Computed values

Sn-119 Moessbauer spectrometry of CoZnSn [Pnma] was studied in r²SCAN, where its isomer shift (IS) at the Sn site relative to CaSnO3 or SnO2 equals 1.74 mm/s, its QS(Sn) equals -2.05 mm/s, its Vzz(Sn) equals 23.1 ×10²¹ V/m² and its asymmetry parameter η of the Sn EFG tensor equals 0.68.